Computed values

Calculations on N-Nb2O5 [C2/m] with r2SCAN meta-GGA yield a hole effective mass along the b axis of 3.9 mₑ.
With r2SCAN meta-GGA, we obtain for Al2O8ScSr3 [C2/c] a c-axis hole effective mass of 1.5 mₑ, a hole effective mass along the b axis of 1.6 mₑ and a mh* normal to the bc plane of 15 mₑ.
Calculations on BiInSn2Te5 [Cmc21] with r²SCAN+rVV10 yield a c-axis hole effective mass of 0.75 mₑ, a hole effective mass along a of 0.80 mₑ and a hole effective mass along the b axis of 2.3 mₑ.
With r²SCAN+rVV10, we obtain for CdPb2S3 [Imm2] a hole effective mass along a of 0.31 mₑ, a c-axis hole effective mass of 0.40 mₑ and a hole effective mass along the b axis of 0.91 mₑ.
Calculations on CaO8Pu2Sc [Pmmn] with r2SCAN meta-GGA yield a hole effective mass along a of 2.7 mₑ.
Calculations on SrRuTaO6 [P312] with r2SCAN meta-GGA yield an ab-plane hole mass of 9.3 mₑ and a c-axis hole effective mass of 9.8 mₑ.
With r2SCAN meta-GGA, we obtain for K2Pd(CN)4 [P21/c] a hole effective mass along a of 2.0 mₑ.
Calculations on ordered Cd0.5Zn0.5S [I-42d] with r2SCAN meta-GGA yield an ab-plane hole mass of 0.84 mₑ and a c-axis hole effective mass of 0.84 mₑ.
With r2SCAN meta-GGA, we obtain for Li3N4O12Tl [R32] an ab-plane hole mass of 5.5 mₑ and a c-axis hole effective mass of 25 mₑ.
With r²SCAN+U, we obtain for Na2CuMnF8 [C2/m] a c-axis hole effective mass of 11 mₑ.
Calculations on BaMnO8S2 [C2/m] with r²SCAN+U yield a hole effective mass along a of 3.5 mₑ and a hole effective mass along the b axis of 8.3 mₑ.
With r²SCAN+rVV10, we obtain for C5H5ClN2 [P2_1/c] a hole mass 3° off the a-axis of 1.8 mₑ, a hole effective mass along the b axis of 11 mₑ and a hole mass 3° off the ab-plane normal of 49 mₑ.